Computed values

The W impurity on the (0001) surface of Ru [P6$_3$/mmc] (W replacing a surface-layer Ru atom halfway across the terrace, one for every 8.1 Å of step, close-packed, square-faceted A step on unreconstructed vicinal (01-19) with alternating A and B steps an average of 10.5 Å apart) was studied in DFT (PBEsol), where its local magnetic moment on W equals 0.0 Bohr magnetons.